Simulation summary

Sr3Cu2Sc2O5S2 in I4/mmm, partner: Ag(001)
functional: a learned potential, on a structure that it relaxed and DFT didn't
interfacial work of adhesion to (001)-oriented silver, with both relaxation and energies from an ML potential rather than DFT: 1.38 J m-2
W_ad/W_coh with Ag(001) (MLIP energies and geometry, not DFT-relaxed): 0.53
specific interfacial energy with the (001) face of silver from an ML force field (geometry optimised by the force field rather than DFT): 0.82 J m-2